Calculated properties

## Ba2Ag4BiAs3 (#115), neutral As vacancy (VAs) (4-fold site), 30-atom cell, chemical potentials of the pure elements
BEEF-vdW results
remark: doubtful: it includes the strain energy of another functional's geometry
defect formation energy: 0.40 eV

## YSc2ZrSb2 (#107), (100) slab, slab thickness = 6.2 Å
HSE06 hybrid DFT results
density of states within about 0.2 eV of the Fermi level: 0.684 states/eV per atom

## In2Ga2Al3As7 (Cm), P substituting for As (site 3 of 4), 1 in 14
SCAN results
remark: doubtful: it includes the strain energy of another functional's geometry
substitution energy: -0.18 eV

## La6Ir2PtNi (#146), Pt-site Cu (CuPt), 1 in every 4 substituted
HSE06 hybrid DFT results
density of states within about 0.4 eV of the Fermi level: 0.628 states/eV per atom